DFT results

When a C atom (in C6H10; bonded to 2 C, and to N of the surface) of reacted 3-hexyne (inserted into a surface Si-N bond) on amorphous Si3N4 with areal densities of 4.3 × 10¹⁴ NH2/cm² and 4.3 × 10¹⁴ NH/cm² (coverage 0.86 per nm²) is calculated with r2SCAN on r2SCAN+rVV10 geometries (remark: one small patch, and a learned potential made the glass; the surface is metastable, as it has a lower form; other products may be lower), the atoms-in-molecules (AIM) charge on C in the ground state is 0.27 e, the Bader charge of C with the core hole (hole charge included) is -0.79 e and the ΔN_Bader of the adsorbate (core-hole state minus ground state, overestimates charge transfer) is 0.87.

We ran DFT (PBEsol) on the ledge along [011] on the (100)-oriented surface of Al (Fm-3m) (unreconstructed, one layer high, from the vicinal (3 -1 1) surface with terraces 4.3 Å wide, for the Al atom with 10 neighbours within 3.41 Å) and found that its outward displacement from the bulk position normal to the vicinal surface is 0.08 Å and its mean signed deviation of bond lengths from their bulk values is 0.4 %.

When dissociative electron attachment to gas-phase MgClBr yielding Cl⁻ and MgBr is calculated with PBE0-D3(BJ)//ωB97X-D3(BJ) (remark: not checked against measurements), the thermodynamic energy threshold E_thr at 0 K is 1.06 eV.

We ran optB88-vdW//rev-vdW-DF2 on Al(N(CH3)2)2(EtCp) adsorbed on Al-terminated RuAl(100) (remark: the same calculation in rev-vdW-DF2 missed its lab check on binding energies) and found that its Gibbs adsorption energy within the harmonic approximation at 200 °C and 10 Pa is -1.63 eV, its Gibbs adsorption energy within the harmonic approximation at 300 °C and 10 Pa is -1.26 eV and its Gibbs adsorption energy within the harmonic approximation at 400 °C and 10 Pa is -0.90 eV.

We ran RPBE//rev-vdW-DF2 on the surface reaction NbBr5(ads) + SiCl3(ads) → NbBr4(ads) + SiBrCl3(ads) on Si-terminated NbSi2(10-12) (remark: this method puts whole depositions too far uphill) and found that its ΔrE for separately adsorbed species is -0.26 eV.

We ran r2SCAN+rVV10 on a top Zn atom (originally bonded to 5 F) carrying 2 H (the surface has 2 F fewer) on ZnF2 (110) (1.65 nm² cell) (remark: a state may be metastable) and found that its Bader charge q of the zinc atom is 1.27 e, its Q_Bader(ligands, total) is -0.92 e, its outward displacement of the Zn atom is -0.36 Å, its shortest surface bond of the Zn atom is 2.03 Å and its CN of Zn to the surface (remaining bonds, excluding ligands) is 3.

We ran r2SCAN+rVV10 on a slab model of the orthorhombic Pca21 HfO2 (001) surface (free-standing, 8 cation layers) (polar axis c, with 2 H2O taken up on each face and 1 × (H⁺ taken off on the positive face and H⁺ added on the negative face) per 26 Å² cell) (remark: not checked against measurements) and found that its effective coordination number (ECoN) of cation layer 7 from the positive polar face is 6.7 and its effective coordination number (ECoN) of cation layer 8 from the positive polar face is 6.8.

When one Ti atom in Rh(110) (substitutional site, top surface layer) is calculated with rev-vdW-DF2, the height of the titanium atom over the uppermost atoms of the pristine surface is -0.03 Å, the off-centre displacement of the titanium atom is 0.03 Å, the nearest-neighbor Ti–Rh distance is 2.52 Å, the Ti Bader charge is 1.29 e and the maximum host-atom displacement Δr_max is 0.05 Å.

We ran ωB97X-D3(BJ) on gaseous NCl3⁺ (doublet, cation of: nitrogen trichloride) and found that its center-to-ligand N-Cl separation is 1.643 Å and its Cl-N-Cl bond angle is 120 degrees.

We ran r2SCAN+rVV10 on the etch step (*Ge)SiCl3 → *GeCl + SiCl2(g) (SiCl2 leaving; once the site has reacted with 2 Cl2; Ge in place of three of the site's Si neighbours) on Cl-terminated Si(100)-(2×1), one Cl per dimer atom (1.18 nm² cell) (remark: includes the strain of a crowded layer) and found that its ZPE correction to ΔEr to the separated products is -0.05 eV.

When one CH4 molecule in vitreous Si4O5N2 (at one cell's bottleneck, in a ring of 8 Si, 3 N and 5 O atoms, centred 1.9 Å from the nearest atom of the undisturbed glass, closest contact H to O 2.10 Å, at the transition state) is calculated with r2SCAN+rVV10 (remark: a learned potential made the glass), the net molecular charge (Bader) is -0.01 e, the maximum intramolecular bond length d_max is 1.090 Å, the largest atomic displacement u_max (glass atoms only) is 0.74 Å and the ΔE_strain of the amorphous host is 0.72 eV.

We ran r2SCAN+rVV10 on rescaled rev-vdW-DF2 geometries on Co/Si-terminated CoSi(100) with one Si atom 3.0 Å below the surface replaced by Zn (remark: the same calculation in rev-vdW-DF2 missed its lab check on pure metals; the slab may have a lower magnetic state) and found that its energy of segregation from the corresponding site 4.4 Å deep to this site (negative if favorable) is 0.03 eV.

We ran r2SCAN + T-matrix and Boltzmann transport on Hf incorporated on the In sublattice (Hf_In) in ZnInGaO4 (R3m) (ordered model, charge +1, no free-carrier scattering, 1e20 defects/cm³, averaged over directions) (remark: this method missed its lab check on dopants that give free carriers; the real, disordered material conducts heat much less well) and found that its lattice thermal conductivity κL at 300 K in the mass-only approximation for defect scattering is 23.1 W m-1 K-1.

When Au5Sn (R32) (r2SCAN structure) is calculated with PBEsol + Boltzmann transport with a constant mean free path (remark: not checked against measurements), the transverse orbital magnetoresistance Δρ/ρ at Bλ = 100 T nm (averaged over three axes) is 2.4 %, the transverse orbital magnetoresistance Δρ/ρ at Bλ = 1000 T nm (averaged over three axes) is 54 %, the longitudinal orbital MR (three-axis average, field × mean free path = 100 T nm) is 1.3 % and the longitudinal orbital MR (three-axis average, field × mean free path = 1000 T nm) is 33 %.

We ran r2SCAN+rVV10 on Gd,Ce-codoped t-HfO2 (P42/nmc) with 6.25% Gd and 3.12% Ce on the cation sublattice and 1.56% of O sites vacant for charge compensation (stress-free, one quasi-random Hf29Gd2CeO63 cell) and found that its Bader charge of Gd (average) is 2.22 e, its Bader charge of Hf (average) is 2.73 e, its Bader charge of Ce (average) is 2.42 e and its Bader charge of O (average) is -1.37 e.

We ran r2SCAN-D4/SMD//B3LYP-D4 on the H3O⁺-promoted hydrolysis of the Si–N bond of the Si3N4 model cluster Si(NH2)3-NH2 in water (3 further explicit waters, etchant at 1 mol/L, associative path) (remark: this method missed its lab check; the change with temperature is unreliable; ωB97M-V's Si-N barriers are far below those from measured etch rates) and found that its log10 of the per-bond transition state theory rate in s⁻¹ at 80 °C in 1 M etchant is 6.9 and its log10 of the per-bond transition state theory rate in s⁻¹ at 160 °C in 1 M etchant is 8.3.